{"formula": "Ni8Pt2FeMn5", "sg": "P-1", "case": "(001) in-plane biaxial strain of -3%", "xc": "PBEsol", "remark": "doubtful", "longest center-to-vertex distance in the Ni coordination polyhedron [Å]": 2.726, "(001) out-of-plane strain [%]": 1.496}
{"formula": "In3AgNiRh", "sg": "Amm2", "case": "(001) in-plane biaxial strain of +1%", "xc": "r²SCAN", "longest center-to-vertex distance in the Ni coordination polyhedron [Å]": 2.840, "(001) out-of-plane strain [%]": -0.979}
{"formula": "Ni5Pd2Co5", "sg": "C2/m", "case": "(010) in-plane biaxial strain of -1%", "xc": "r²SCAN", "longest center-to-vertex distance in the Ni coordination polyhedron [Å]": 2.635, "(010) out-of-plane strain [%]": 1.161}
{"formula": "Ni4PdPtRu2", "sg": "Pmm2", "case": "(010) in-plane biaxial strain of +2%", "xc": "r²SCAN", "longest center-to-vertex distance in the Ni coordination polyhedron [Å]": 2.737, "(010) out-of-plane strain [%]": -2.410}
{"formula": "Hf2NiSi2", "sg": "C2/m", "case": "+2.4% biaxial strain in the (001) plane", "xc": "r²SCAN", "longest center-to-vertex distance in the Ni coordination polyhedron [Å]": 2.366, "(001) out-of-plane strain [%]": -2.107}
{"formula": "InNi2", "sg": "Cmcm", "case": "+1.5% [100] uniaxial strain", "xc": "r²SCAN", "longest center-to-vertex distance in the Ni coordination polyhedron [Å]": 2.854, "mean transverse strain ε_trans [%]": -0.639}
{"formula": "Ag3Ni5", "sg": "Fmmm", "case": "-3.6% [100] uniaxial strain", "xc": "r²SCAN", "longest center-to-vertex distance in the Ni coordination polyhedron [Å]": 2.878, "mean transverse strain ε_trans [%]": 1.309}
{"formula": "NiPdPtFe", "sg": "Pmm2", "case": "(100) in-plane biaxial strain of -1.2%", "xc": "PBEsol", "longest center-to-vertex distance in the Ni coordination polyhedron [Å]": 2.669, "(100) out-of-plane strain [%]": 1.425}
{"formula": "NiPdIn2", "sg": "Pmm2", "case": "+0.5% biaxial strain in the (001) plane", "xc": "r²SCAN", "longest center-to-vertex distance in the Ni coordination polyhedron [Å]": 3.230, "(001) out-of-plane strain [%]": -0.519}
{"formula": "SnNi10SiSe4", "sg": "Cmmm", "case": "-0.8% [001] uniaxial strain", "xc": "r²SCAN+rVV10", "longest center-to-vertex distance in the Ni coordination polyhedron [Å]": 2.659, "mean transverse strain ε_trans [%]": 0.252}
{"formula": "orthorhombic nickel germanide", "xc": "r²SCAN", "longest center-to-vertex distance in the Ni coordination polyhedron [Å]": 2.815}
{"formula": "NiCu4Si2S7", "sg": "C2", "case": "at 6 GPa", "xc": "r²SCAN", "longest center-to-vertex distance in the Ni coordination polyhedron [Å]": 2.234, "volumetric strain [%]": -5.885}